Q: What does r²SCAN give for Ag₂IrCu₂₁ in P2/m, No. 10?
A: The volume per atom is 12 Å^3/atom.

Q: What does r²SCAN give for TiTa5Ge3 in R3?
A: The volume per atom is 18 Å^3/atom.

Q: What does GGA-PBEsol give for V₆Cu₃Ag in Amm2, No. 38 (remark: doubtful: it relaxed to a cell whose proportions differ from the given one's by over 8%)?
A: The volume per atom is 13 Å^3/atom.

Q: What does r²SCAN give for Al₅GaSi₆P₆ in Cm, No. 8?
A: The volume per atom is 20 Å^3/atom.